Simulation summary

Compound, Space group, observed, Theory, Remark, Net magnetic moment [μB per atom]
Tl₃GaF₆, "C2/c, No. 15", -, DFT (PBE), -, 0.0
RaAgO₂Br, "Cmcm, No. 63", -, r²SCAN+rVV10, -, 0.0
BaLaNbVO₆, "Pccm, No. 49", -, DFT (r2SCAN), -, 0.0
LiMgH2(BH4), P-42m, -, DFT (r2SCAN), -, 0.0
MgFe₂P₂, "I4/mmm, No. 139", -, DFT (r2SCAN), -, 0.0
Hf₃B₂N₂, "R3̄m, No. 166", -, DFT (PBE), -, 0.0
SrCaZnN₂, "I4mm, No. 107", -, DFT (r2SCAN), -, 0.0
CsFeO₂, "Ima2, No. 46", -, r²SCAN+U, -, 0.0
Cs₂NiMnF₆, "R3̄m, No. 166", saturation moment per atom = 0.24 μB (12R), DFT (r2SCAN), -, 0.5
MnO₂, "Pbcn, No. 60", -, DFT (r2SCAN), -, 0.0
Y₂CAs, "I4̄2d, No. 122", -, DFT (r2SCAN), -, 0.0
AlMoO₃, "R3̄, No. 148", -, r²SCAN+U+rVV10, -, 0.0
GaCrSbO₆, "P4₂nm, No. 102", -, r²SCAN+U, the magnetic order is undecided, 0.0
LaYCo₆Ni₄, "P6/mmm, No. 191", -, DFT (r2SCAN), -, 0.9
Cs3NiO2(SeO3), P-1, -, r²SCAN+U, -, 0.0
Cs₂ZnPdF₆, "I4/mmm, No. 139", -, r²SCAN+rVV10, -, 0.0
GdFe4Ga2Al6, Immm, -, DFT (r2SCAN), -, 0.0
LiMnO₂, "Cm, No. 8", -, DFT (r2SCAN), -, 0.0
RbMo4O12, C2/m, -, r²SCAN+rVV10, -, 0.0
TlBiCdSe₃, "R3m, No. 160", -, r²SCAN+rVV10, -, 0.0
ordered Ba₀.₅Sr₀.₅MoO₃, "P4/mmm, No. 123", -, DFT (r2SCAN), -, 0.0
ThNiP₂, "P2₁/m, No. 11", -, DFT (r2SCAN), -, 0.0
ordered CrAs₀.₅P₁.₅, "P2₁, No. 4", -, DFT (r2SCAN), -, 0.0
Fe₂NiRh, "P4/mmm, No. 123", -, DFT (r2SCAN), -, 2.0
Co₂FeInSe₄, "I2₁2₁2₁, No. 24", -, DFT (r2SCAN), -, 0.0
NaSc(CO₃)₂, "R3̄, No. 148", -, DFT (r2SCAN), -, 0.0
VW₂GaB₄, "Pmmm, No. 47", -, DFT (r2SCAN), -, 0.0
KScTa₂O₇, "I4̄m2, No. 119", -, hybrid DFT (HSE06), -, 0.0
Cs₄PTe, "P3̄m1, No. 164", -, DFT (PBE), -, 0.0
ordered LiBa₀.₅Sr₀.₅N, "P4̄m2, No. 115", -, DFT (r2SCAN), -, 0.0
Ca2InNbO6, P21/c, -, DFT (PBE), -, 0.0
NaTl2AlF6, Fm-3m, -, DFT (r2SCAN), -, 0.0